When V_Si^0 (next to 2 Ge, 2 Si and 8 Ti) in ordered TiSi0.75Ge0.25 (Fmmm) (32-atom supercell) is calculated with r2SCAN, the density of states within about 0.4 eV of the Fermi level is 0.641 states/eV per atom. When As_Se^0 in Zr2As3Se (P4mm) (24-atom simulation cell, with respect to the elemental phases) is calculated with optB88-vdW (remark: doubtful: it includes the strain energy of another functional's geometry), the formation energy is 0.7 eV. We ran SevenNet-l3i5 (machine-learned potential) on B4P3N (P-43m) and found that its shear modulus (Hill average) is 125.0 GPa, its Young's modulus (Hill average) is 296.7 GPa, its highest zone-centre vibration of the computed cell is 917.1 cm⁻¹, its energy of mixing from BN and BP in the F-43m structure is 330.6 meV/atom, its Poisson's ratio (Hill average) is 0.187 and its Vickers hardness (empirical estimate) is 18.88 GPa. We ran MACE-MPA-0 (machine-learned potential) on Sr2LaRuO6 (R-3) and found that its shear modulus (Hill average) is 35.24 GPa, its Young's modulus (Hill average) is 95.92 GPa, its elastic constant C11 is 197.9 GPa, its elastic constant C12 is 97.97 GPa, its elastic constant C13 is 73.99 GPa and its elastic constant C33 is 160.0 GPa.